{"formula": "Al₂SeS", "sg": "P3m1", "case": "biaxially strained by +4.5% in the (0001) plane, cell otherwise fixed", "xc": "r2SCAN+D3(BJ)", "hole mass (harmonic mean over directions) [m_e]": 0.691, "mean in-plane stress, positive in tension [GPa]": 5.293}
{"formula": "indium gallium telluride (In₃GaTe₄)", "sg": "P3m1", "case": "biaxially strained by -3% in the (0001) plane, cell otherwise fixed", "xc": "PBE+D3(BJ)", "hole mass (harmonic mean over directions) [m_e]": 0.199, "energy relative to the unstrained cell [meV/atom]": 16.14, "mean in-plane stress, positive in tension [GPa]": -2.568}
{"formula": "CsCl-type TlBr", "sg": "Pm3̄m", "measured": "hole mass = 0.7 m_e (cubic, polaron)", "xc": "MS2", "hole mass (harmonic mean over directions) [m_e]": 0.354}
{"formula": "ZrSi₃O₈", "sg": "P4̄m2", "case": "(001)-plane biaxial strain: +3%", "xc": "DFT (PBEsol)", "remark": "doubtful", "hole mass (harmonic mean over directions) [m_e]": 2.163, "energy relative to the unstrained cell [meV/atom]": 10.23}
{"formula": "CaCO₃", "sg": "Pnma", "case": "constrained to the PbCO₃ lattice", "xc": "DFT-LDA", "hole mass (harmonic mean over directions) [m_e]": 2.829}
{"formula": "rock-salt BaSe", "case": "+3.6% uniaxial deformation along [111], cell otherwise fixed", "xc": "DFT (PBEsol)", "hole mass (harmonic mean over directions) [m_e]": 0.472, "energy relative to the unstrained cell [meV/atom]": 8.508, "uniaxial stress, positive in tension [GPa]": 2.141}
{"formula": "Mg₂Cd₃SeTe₄", "sg": "Cm", "xc": "DFT (PBE)", "hole mass (harmonic mean over directions) [m_e]": 0.510}
{"formula": "pretulite (ScPO₄)", "case": "(001)-plane biaxial strain: +1%", "xc": "rSCAN", "hole mass (harmonic mean over directions) [m_e]": 2.436}
{"formula": "In₂Ga₃P₂As₃", "sg": "Imm2", "case": "under 4 GPa", "xc": "DFT (PBEsol)", "hole mass (harmonic mean over directions) [m_e]": 0.111}
{"formula": "Ca2Mg4PBi3", "sg": "Cm", "xc": "DFT (PBE)", "hole mass (harmonic mean over directions) [m_e]": 0.140}
{"formula": "GaAlPSb", "sg": "Pm", "xc": "DFT (PBE)", "remark": "doubtful: the gap is so narrow that the bands may be inverted", "hole mass (harmonic mean over directions) [m_e]": 0.129}
{"formula": "lutetium indium aluminum oxide (LuIn₂AlO₆)", "sg": "R3", "xc": "DFT-LDA", "remark": "doubtful", "hole mass (harmonic mean over directions) [m_e]": 3.175}
{"formula": "GeCO₄", "sg": "C2", "case": "constrained to the SiCO₄ lattice", "xc": "DFT (PBE)", "remark": "doubtful", "hole mass (harmonic mean over directions) [m_e]": 2.999}
{"formula": "KLiTaNbSe₆", "sg": "R3", "xc": "DFT-LDA", "hole mass (harmonic mean over directions) [m_e]": 0.702}
{"formula": "strontium platinum oxide (Sr₄PtO₆)", "sg": "R3̄c", "xc": "DFT (PBEsol)", "remark": "doubtful", "hole mass (harmonic mean over directions) [m_e]": 1.459}
{"formula": "alpha-Si3N4", "sg": "P31c", "case": "+1% biaxial strain in the (11-20) plane", "xc": "DFT (PBEsol)", "hole mass (harmonic mean over directions) [m_e]": 1.433, "energy relative to the unstrained cell [meV/atom]": 2.967, "mean in-plane stress, positive in tension [GPa]": 4.472}
{"formula": "MoSeTe", "sg": "R3m", "xc": "optB88-vdW", "hole mass (harmonic mean over directions) [m_e]": 1.160}
{"formula": "Si₂GeO₆", "sg": "C222", "case": "(001)-plane biaxial strain: +1%", "xc": "DFT (PBE)", "remark": "doubtful", "hole mass (harmonic mean over directions) [m_e]": 2.852}
{"formula": "strontium aluminum zirconium oxide (SrAl₂ZrO₆)", "sg": "P4/mmm", "xc": "DFT (PBEsol)", "hole mass (harmonic mean over directions) [m_e]": 0.781, "shear modulus (Hill average) [GPa]": 141.8, "Young's modulus (Hill average) [GPa]": 345.9, "elastic constant C11 [GPa]": 377.8, "elastic constant C12 [GPa]": 135.2}
{"formula": "rubidium potassium lanthanum sulfide (RbKLa₂S₄)", "sg": "C2/m", "xc": "DFT (PBE)", "hole mass (harmonic mean over directions) [m_e]": 0.805}
{"formula": "tin hafnium sulfide (SnHfS₄)", "sg": "P3̄m1", "case": "constrained to the SnPtS₄ lattice", "xc": "AM05", "remark": "doubtful: the gap is so narrow that the bands may be inverted", "hole mass (harmonic mean over directions) [m_e]": 0.472}
{"formula": "WMoSe3Te", "case": "sheet, +1.5% uniaxial strain in its plane, at right angles to a shortest lattice vector", "xc": "r2SCAN meta-GGA", "hole mass (harmonic mean over directions) [m_e]": 0.537}
{"formula": "BiInSe₂Te", "sg": "R3m", "xc": "PBE+D3(BJ)", "hole mass (harmonic mean over directions) [m_e]": 0.289}
{"formula": "potassium lanthanum iodide (K₃LaI₆)", "sg": "Fm3̄m", "case": "constrained to the K₃LaBr₆ lattice", "xc": "r2SCAN meta-GGA", "remark": "doubtful", "hole mass (harmonic mean over directions) [m_e]": 1.016}